LaMgNi₂Si₂ (space group P3̄m1), neutral Mg antisite on the La site (Mg_La), supercell size: 24 atoms / r2SCAN meta-GGA / density of states within about 0.4 eV of the Fermi energy 0.525 states/eV per atom
(001) Au₂Cu surface (space group I4/mmm), film 11.4 angstroms in thickness / r2SCAN+rVV10 (remark: doubtful) / WF 5.1 eV
W2MoN3 (space group P1) / MS-B86bl / density of states within about 0.4 eV of the Fermi energy 0.530 states/eV per atom
AsIn₄PSb₂ (space group I4̄) / r2SCAN meta-GGA / formation energy per atom -0.3 eV atom⁻¹